hexagonal La₂RhSi₃ (No. 191), r2SCAN-optimized geometry
functional: HSE06 + Boltzmann transport with a constant mean free path
remark: not checked against measurements
transverse Lorentz-force magnetoresistance Δρ/ρ (mean over three axes, B × MFP = 100 T nm): 4.3 %
transverse Lorentz-force magnetoresistance Δρ/ρ (mean over three axes, B × MFP = 1000 T nm): 93 %
longitudinal orbital MR (three-axis average, field × mean free path = 100 T nm): 2.3 %
longitudinal orbital MR (three-axis average, field × mean free path = 1000 T nm): 32 %

gaseous SiH(NH2), name: amidohydridosilicon
functional: binary-encounter-Bethe (BEB) theory on Hartree-Fock orbitals with an ωB97M-V threshold
remark: not checked against measurements
maximum total EI cross section: 6.64 Å²
electron energy at the ionization cross section maximum: 62 eV

the reaction Al(CH3CH(CH2)CH3)Cl* → AlCl* + CH3CH(CH2)CH3* on Al/Rh-terminated RhAl(110)
functional: harmonic transition-state theory on rev-vdW-DF2
remark: this method missed its lab check on barriers
200 °C forward rate constant, log10(k/s⁻¹): 7.9
300 °C forward rate constant, log10(k/s⁻¹): 8.6
400 °C forward rate constant, log10(k/s⁻¹): 9.1
log10 of the reverse rate constant in s⁻¹ at 300 °C, per site at unit coverages: 8.8

excess chlorine atom in a-Ta₂N, avg. over cells, lowest-energy site occupancy 1/2, equilibrium with Cl₂ (ideal gas)
functional: r2SCAN
remark: not checked against measurements; the glass itself settled at a site, which makes this unsure; a most stable site has a host atom moved to another place, and a lower one may have been missed; a cell of the glass isn't fully settled; a learned potential made the glass
log₁₀(p/bar) of the gas at 25 °C: -22.9
log₁₀(p/bar) of the gas at 100 °C: -16.4
log₁₀(p/bar) of the gas at 400 °C: -5.1

*SiH₂I → *SiH₂ + *I over Mo(321)
functional: harmonic transition-state theory on r2SCAN+rVV10//rev-vdW-DF2
remark: the same calculation in rev-vdW-DF2 missed its lab check on barriers; the saddle is mainly another motion than the bond's breaking
200 °C forward rate constant, log10(k/s⁻¹): 10.7
300 °C forward rate constant, log10(k/s⁻¹): 11.0
400 °C forward rate constant, log10(k/s⁻¹): 11.2
log10 of the reverse rate constant in s⁻¹ at 300 °C, per site at unit coverages: -9.0

stage-1 RbC₈, r2SCAN-optimized geometry with lattice parameters a < b < c
functional: r2SCAN + SOC + Boltzmann transport with a constant mean free path
remark: the same calculation in r2SCAN missed its lab check; so anisotropic that a polycrystal's value can lie far from the mean
nH(295 K) from the magnitude of the mean Hall coefficient: 1.56 ×10²² cm⁻³
μH/λ at 295 K (mean free path λ in nm): 1.82 cm²/Vs

cubic ZnTe (No. 216), cadmium substitutional on zinc (Cd_Zn), 1e20 neutral defects per cm³ at 300 K, in the relaxation time approximation
functional: r2SCAN + T-matrix and Boltzmann transport
remark: this method missed its lab check; a lower structure may have been missed; this charge state may not be the stable one
frequency at which the cumulative κL reaches 50% of its total: 0.93 THz
phonon MFP at 50% thermal conductivity accumulation: 400 nm

benzotriazole adsorbed on bare Rh(111), coverage 1.01 per nm², intact
functional: r2SCAN+rVV10
shortest bond length between an N atom of the adsorbate and an Rh atom of the surface: 2.05 Å
shortest bond length between an C atom of the adsorbate and an Rh atom of the surface: 2.15 Å
maximum change in N–N bond length upon adsorption: 0.140 Å
maximum change in C–C bond length upon adsorption: 0.088 Å
largest C-N bond length change, adsorbed minus free molecule: 0.060 Å

the reaction Ti(CH3)2Cp2* → Ti(CH3)Cp2* + CH3* on Si-terminated C54-TiSi2(111)
functional: optB88-vdW//rev-vdW-DF2
remark: this method puts whole depositions too far uphill
energy change of the surface reaction, each species adsorbed on its own: -0.74 eV

reaction SiHN(CH₃)₂* → SiN(CH₃)₂* + H* on Ru/Si-terminated CsCl-type RuSi(110)
functional: harmonic transition-state theory on RPBE//rev-vdW-DF2
200 °C forward rate constant, log10(k/s⁻¹): 13.0
300 °C forward rate constant, log10(k/s⁻¹): 13.1
400 °C forward rate constant, log10(k/s⁻¹): 13.1
log10 of the reverse rate constant in s⁻¹ at 300 °C, per site at unit coverages: 8.9

a free-standing (110) film of 8 cation layers cut from monoclinic (P21/c) ZrO2, with 1 × (O replaced by NH) on each face per 39 Å² cell
functional: PBEsol on r2SCAN+rVV10 geometries
remark: not checked against measurements
specific surface energy (mean of both faces, relative to the crystal and free NH3 and H2O at 0 K): 1.83 J m-2
excess energy over the bulk monoclinic (P21/c) polymorph and free NH₃ and H₂O molecules at 0 K: 551.7 meV per cation
ΔE_rxn of the bare slab with NH₃, evolving H₂O, per O exchanged for NH (negative if exothermic): 1.112 eV

Heusler Rh2CuSn (Fm-3m)
functional: RPBE
remark: not checked against measurements
total EPC strength λ: 0.101
transport EPC constant λtr: 0.111
ω_log: 12.0 meV

orthorhombic Ni₂Si (No. 62), random distribution of Si on the Ni sublattice, 12.0 defects per 100 lattice sites, i.e. 18% of the Ni sublattice
functional: PBEsol
remark: many defects may have changed form on relaxing; a cell changed shape, which a film might not allow
typical dNN(Si–Si): 2.51 Å
typical shortest Si–Ni distance for each Si atom: 2.30 Å
typical dNN(Ni–Ni): 2.50 Å

Mg and Ge co-doped wurtzite AlN (12.5% and 12.5% of cation sites, respectively), stress-free, Al₃₆Mg₆Ge₆N₄₈ SQS supercell, one configuration
functional: r2SCAN+rVV10
remark: this method missed its lab check
ordinary component of the high-frequency dielectric tensor, E ⊥ c: 4.38
out-of-plane optical dielectric constant (parallel to c): 4.58

cubic Cu (No. 225), freestanding 0.76-nm-thick (110)-oriented thin film, 6-atomic-layer slab, ordered N adsorption on the top side at a coverage of 5.5 × 10¹⁴ atoms/cm²
functional: RPBE on rescaled r2SCAN geometries
remark: this method missed its lab check on elements' work functions
electron work function W, mean of the top and bottom sides: 4.38 eV

gaseous TiOBr, name: bromooxotitanium
functional: ωB97X-D3(BJ)
harmonic frequency 1 of 3 (lowest to highest): 93 1/cm
harmonic frequency 2 of 3 (lowest to highest): 311 1/cm
harmonic frequency 3 of 3 (lowest to highest): 1081 1/cm

gas-phase reaction SiCl3(CH2CH2CH3) + Si(O)(OSiH3)3 → SiCl3(CH2CHCH3) + Si(OH)(OSiH3)3, second reactant: a molecular model of a non-bridging oxygen, which is an Si-O radical; surface modeled: silica
functional: transition-state theory with Eckart tunneling on PBE0-D3(BJ)//ωB97X-D3(BJ)
remark: not checked against measurements; a lower saddle may exist; overstated, as the saddle lies below the reactants
log₁₀ of the rate coefficient in cm³ molecule⁻¹ s⁻¹ at 100 °C in the high-pressure limit: -13.4
log₁₀ of the rate coefficient in cm³ molecule⁻¹ s⁻¹ at 200 °C in the high-pressure limit: -14.3
log₁₀ of the rate coefficient in cm³ molecule⁻¹ s⁻¹ at 300 °C in the high-pressure limit: -14.8
log₁₀ of the rate coefficient in cm³ molecule⁻¹ s⁻¹ at 400 °C in the high-pressure limit: -15.1

electron-attachment-induced fragmentation of gaseous Bi(SH) into SH⁻ and a neutral bismuth atom
functional: ωB97M-V//ωB97X-D3(BJ)
remark: not checked against measurements
thermodynamic energy threshold E_thr at 0 K: 0.04 eV

initially bare amorphous HfO₂ surface after substitution of 2 F for each of 5.0 O atoms per nm², cell area 1.20 nm²
functional: r2SCAN+rVV10
remark: a rebuilt layer, which a real surface needn't reach; one patch of a glass that a learned potential made
mean Bader charge of added F bonded to 2 Hf: -0.76 e
mean bonded F-Hf interatomic distance, added F attached to 2 Hf: 2.119 Å

Zn-Hf codoped zincblende AlN with 8.33% and 8.33% of the cations replaced, respectively, stress-free, Al₄₀Zn₄Hf₄N₄₈ SQS supercell, one configuration
functional: r2SCAN+rVV10
remark: not checked against measurements
energy difference from the wurtzite phase, E − E_wurtzite: 38.0 meV per formula unit

Al-doped t-ZrO₂ (P42/nmc) with 6.25% cation substitution, 1.56% charge-compensating and 3.12% uncompensated O vacancies per O site, stress-free, Zr₃₀Al₂O₆₁ SQS supercell, one configuration
functional: LDA
remark: not checked against measurements
shortest lattice parameter of the pseudocubic cell: 5.005 Å
median of the three pseudocubic lattice parameters: 5.009 Å
longest edge of the pseudocubic cell: 5.084 Å

α-quartz SiO₂ (No. 154), carbon-carbon pair (C_O–C_Si), charge -1, spin 1/2, about C1 symmetry, nucleus: Si with 3 O at 1.63 to 1.66 Å and 1 C at 1.85 Å, 1.85 Å from the atom with the most spin
functional: r2SCAN on HSE06 geometries
remark: this charge is never the stable one
site spin magnetisation (Voronoi-cell integration): 0.025 electrons

Ru atom inserted into amorphous In₂O₃, q = +4, mean over supercells
functional: PBEsol on r2SCAN geometries
remark: not checked against measurements; a learned potential made the glass; an electronic state is unsure; charge or spin leaves the guest in some cells; a saddle is unconfirmed; a lower path may be missing
barrier to diffuse 10 Å from its lowest-energy site: 4.68 eV

amorphous WO3 with 4.1 OH per nm² (a model of tungsten's native oxide) versus methylated amorphous SiO2 (a model of SiOCH), with 2.8 Si-CH3 and 1.4 OH per nm², initial uptake of bis(ethylcyclopentadienyl)ruthenium after the inhibitor trimethoxy(propyl)silane (100 Pa; a full layer wherever it stays), gas-phase precursor at a pressure of 10 Pa
functional: transition-state theory on HSE06-D3(BJ)//r2SCAN+rVV10 (no better than guessing on published processes)
remark: r2SCAN+rVV10 missed its lab check on sticking probabilities; first steps on ideal surfaces, not a film's selectivity; one patch of a glass that a learned potential made; the limits are for a further step that takes 1 s or no time; the slab may have a lower form; this approach missed its lab check on selectivity; uptake on SiOCH may be too high; uptake on oxidised W is rough
lower bound on log₁₀(r_W,ox/r_SiOCH) for oxidized W at 150 °C: -14.6
upper limit of lg(R_W,ox/R_SiOCH) at T = 150 °C: -11.3